First-principles data

HSE06 hybrid DFT run on interstitial H near the Al₂O₃–InAs(001) interface (In-terminated InAs), 0.9 Å into the amorphous Al2O3 from interface 2, the lower cation-terminated (001) face of InAs against Al2O3, bonded to 1 O at charge +1, bonded to 1 Al at charge -1, Fermi level at the VBM of InAs, against H2 molecules (remark: one site in one model; includes a wider rearrangement of the stack; not converged with the cell's size; not checked against measurements) finished: formation energy of the defect with charge q = +1 = -1.49 eV
RPBE//r2SCAN+rVV10 run on bare bixbyite In2O3(111), ligand transfer O* + SOF2 → O-SOF* + F*, which hands F to a top In atom (originally bonded to 5 O), 1.78 nm² cell (remark: not checked against measurements; a higher saddle may lie on the way) finished: relative energy of the transition state, with the separated reactants as zero = 0.95 eV, transition-state energy relative to the final state, ETS − EFS = 0.65 eV
HISS run on wurtzite GaN (space group P63mc), Fe on Ga's site next to a vacancy of N, net spin 5 μB at charge +3 and 4 μB at charge +2, in a metastable form at charge +2 finished: offset ΔQ of the potential energy curve minima for charge states +3 and +2 = 4.03 amu^½ Å, ΔR_max between charge states +3 and +2 = 0.48 Å
DD-PBE0 on HSE06 geometries run on alpha-Al₂O₃, zinc–germanium defect pair (Zn_{Al}–Ge_{Al}), charge +1, spin 1/2, about C1 symmetry, nucleus: O with 3 Al at 1.86 to 1.95 Å and 1 Zn at 1.92 Å, 3.93 Å from the atom with the most spin finished: isotropic part of the ¹⁷O hyperfine tensor = -25.9 MHz, electron–nuclear dipolar coupling constant T for ¹⁷O (A∥ = A_iso + 2T) = -28.9 MHz, eQV_zz/h at the ¹⁷O nucleus = -4.30 MHz, ∫(ρ↑ − ρ↓) dV over the atom's Voronoi cell = 0.167 electrons
ωB97M-V//r2SCAN+rVV10 run on (100)-oriented AgCl surface, reaction AgBr* → Ag vacancy + AgBr(g) at a top Ag atom (originally bonded to 4 Cl), 1.81 nm² surface cell (remark: not checked against measurements; the whole slab distorted, so it may not be the real surface) finished: desorption energy (E_des) of the etch product = 3.13 eV
RPBE//rev-vdW-DF2 run on the reaction Si2H6* → 2 SiH3* on Si-terminated Mo3Si(110) precovered with 3.7 N(CH3)2 per nm², 1.35 nm² cell (remark: not checked against measurements; the layer rearranges into a higher form than its reference, and a lower one may exist; an adsorbate has partly split; an adsorbed state may be short-lived; the search may have missed a lower arrangement of the layer) finished: reaction energy relative to isolated adsorbed species, without coadsorbate interactions = 0.72 eV
RPBE on rescaled PBEsol geometries run on Ni (space group Fm-3m), free-standing 1.8 nm thick (111) film, 9 atomic layers, 300 K, current along [1-21] (remark: not checked against measurements) finished: ballistic conductance per unit width at E − EF = -0.2 eV = 34.2 G₀/nm, ballistic conductance per unit width at E − EF = -0.1 eV = 34.9 G₀/nm, ballistic conductance per unit width at E − EF = +0.1 eV = 35.9 G₀/nm, ballistic conductance per unit width at E − EF = +0.2 eV = 32.2 G₀/nm
r2SCAN+rVV10 run on α-cristobalite SiO₂(101) surface with 4.9 single silanol groups per nm², O atom (in a molecule with no bond to the surface; bonded to B and C; accepting an H bond from O; one of 3 alike) of intact adsorbed B(OEt)3, 0.61 nm⁻² coverage finished: r(O-B) = 1.37 Å, r(O-C) = 1.45 Å, H···A distance as acceptor A in O–H···A = 1.72 Å, Δz above the uppermost heavy atom of the adsorbate-free surface = 2.1 Å